DFT results

hybrid DFT (HSE06) predicts that a (110)-oriented surface of tetragonal Mg5AgSn4 intermetallic [P4/mmm] (9.4 Å film) has a theoretical band gap of 0.00 eV. DFT (PBEsol) predicts that cubic silver cobalt manganese telluride (AgCo4MnTe8) [F-43m] has a ΔHf of -0.15 eV atom⁻¹. DFT (r2SCAN) gives orthorhombic cesium zinc thallium fluoride (CsZnTlF4) [Fmm2] an atomic volume of 18.2 Å³/atom. DFT (r2SCAN) gives silicon at the antimony position in hexagonal sodium beryllium antimonide (NaBeSb) [P63/mmc] (1 in 8) (remark: doubtful) an energy of substitution of 1.76 eV. HISS predicts that a (100)-oriented film of magnesium lanthanum iridium germanide (MgLaIrGe2) (about 12 Å thick) has a vacuum work function of 3.60 eV. r2SCAN+SOC gives indium at the scandium position in hexagonal cesium scandium sulfide (CsScS2) [P63/mmc] (1 in 8) a theoretical max. energy gap near EF of 1.741 eV and a theoretical HOMO-LUMO gap of 1.741 eV. rVV10 gives orthorhombic tungsten rhenium sulfide (WReS4) [Pmmn] a ΔHf of -0.63 eV atom⁻¹. mBEEF predicts that a (100)-oriented surface of monoclinic InSn3Bi intermetallic [P21/m] (7.7 Å film) has a theoretical band gap of 0.00 eV. DFT (r2SCAN) predicts that the neutral vanadium vacancy in cubic NbVW2 intermetallic [F-43m] (32-atom cell, from the pure elements) has a defect formation energy of 3.31 eV. MS1 predicts that a (010)-oriented surface of monoclinic K5H3F2 [C2/m] (7.7 Å film) has a conduction band minimum below the vacuum level of 0.63 eV. r2SCAN+rVV10 gives a 2D form of monoclinic HfSnS2Te2 [P2/m] (1 layer) (remark: doubtful: it includes the strain energy of another functional's geometry) a ΔHf of -0.73 eV atom⁻¹. rev-vdW-DF2 gives a (100)-oriented surface of orthorhombic ZrAu3 intermetallic [Pmmn] (12.0 Å film) a D(E) averaged from about 0.2 eV below to about 0.2 eV above EF of 0.621 states/eV per atom. DFT (LDA) predicts that neutral antisite arsenic on the boron sublattice (site 2 of 4) in monoclinic InAl3B4As8 [Cm] (48-atom cell, from the pure elements) (remark: doubtful: it includes the strain energy of another functional's geometry) has a defect formation energy of 0.14 eV. TASK predicts that a neutral Al vacancy in SrAl2Te4 [I422] (28-atom cell) has a net spin magnetization integrated over the cell of 1 Bohr magnetons and a highest spin magnetic moment among all atomic sites of 0.185 Bohr magnetons. rVV10 gives the neutral sulfur vacancy in tetragonal UAsS [I4/mmm] (30-atom cell) (remark: doubtful) a net spin magnetization integrated over the cell of 22.14 Bohr magnetons. r2SCAN+rVV10 predicts that the (10-10) surface of NiZn2Al6 [P-62m] (17.9 Å film) has a vacuum work function of 4.55 eV. hybrid DFT (HSE06) gives a (100)-oriented surface of monoclinic Cd3Zn3S4Se2 [C2] (6.0 Å film) a theoretical band gap of 2.95 eV. r2SCAN+rVV10 predicts that bromine at the sulfur position (6-fold site) in rhombohedral lead tin sulfide (PbSnS2) [R3m] (1 in 14) has an energy of substitution of 0.44 eV. DFT (PBEsol) predicts that a (001)-oriented surface of monoclinic CoNi2Al4 intermetallic [C2/m] (12.4 Å film) has a vacuum work function of 4.75 eV. rev-vdW-DF2+SOC gives a (11-20)-oriented surface of hexagonal FeCoPt intermetallic [P-6m2] (4.1 Å film) (remark: doubtful: it includes the strain energy of another functional's geometry) a γ_surf of 2.19 J m-2. DFT (PBEsol) gives orthorhombic ruthenium aluminum germanide (Ru4AlGe5) [Amm2] (remark: doubtful: the cell and its end members may not have kept one structure) a ΔE_mix vs. I4/mmm Ru2Al3 and I4/mmm Ru2Ge3 of -9.201 meV per atom. vdW-DF-cx gives a (110)-oriented surface of tetragonal Sr3MgIn2 intermetallic [P4/mmm] (11.5 Å film) a vacuum work function of 1.88 eV. SOGGA gives neutral antisite cadmium on the tellurium sublattice (site 2 of 4) in rhombohedral Cd2STe [R3m] (48-atom cell, from the pure elements) (remark: doubtful: it includes the strain energy of another functional's geometry) a defect formation energy of 2.80 eV. hybrid DFT (HSE06) gives a (11-20)-oriented surface of trigonal zinc hafnium nitride (ZnHfN2) [P3m1] (4.8 Å film) a ⟨dNN⟩ of 1.939 Å, a separation of the film's two opposite outermost atomic planes of 3.674 Å and a separation of the closest pair of atoms of 1.844 Å. PET-OMat-S (machine-learned potential) predicts that the (100) surface of Cd3SnSe4 [I-42m] (6.2 Å film) has a γ_surf of 0.42 J m-2. PET-MAD-S 1.6 (machine-learned potential) predicts that neutral antisite germanium on the silicon sublattice (site 2 of 5) in orthorhombic GeSi7 [Pmma] (32-atom cell, Si-rich) has a defect formation energy of 0.00 eV. r2SCAN+D3(BJ) gives a 2D form of monoclinic Sn4SSe7 [Cm] (2 layers) (remark: doubtful) an electron effective mass m* of 0.33 m_e. rev-vdW-DF2 predicts that a (100)-oriented surface of orthorhombic W5Ag3 intermetallic [Immm] (6.7 Å film) (remark: doubtful: the cells may differ in a second way, such as a distortion that only some of them made, so their differences needn't come from the stated change) has a D(E) averaged from about 0.2 eV below to about 0.2 eV above EF of 0.750 states/eV per atom. vdW-DF gives monoclinic Ga2In6Sb5PAs2 [Cm] a theoretical band gap of 0.00 eV. MACE-MPA-0 (machine-learned potential) gives a neutral C vacancy (site 1 of 5) in TiSi3TaC5 [P3m1] (40-atom cell, from the pure elements) a defect formation energy of 1.09 eV. DFT (PBEsol) gives neutral antisite silicon on the ruthenium sublattice in rhombohedral RuCo3Ge3Si [R3] (32-atom cell) a D(E) averaged from about 0.4 eV below to about 0.4 eV above EF of 0.470 states/eV per atom, a net spin magnetization integrated over the cell of 0.000 Bohr magnetons and a highest spin magnetic moment among all atomic sites of 0.000 Bohr magnetons. DFT (r2SCAN) gives a (100)-oriented surface of tetragonal zirconium nickel antimonide (Zr2Ni2Sb) [P4/mbm] (10.2 Å film) a D(E) averaged from about 0.2 eV below to about 0.2 eV above EF of 0.635 states/eV per atom.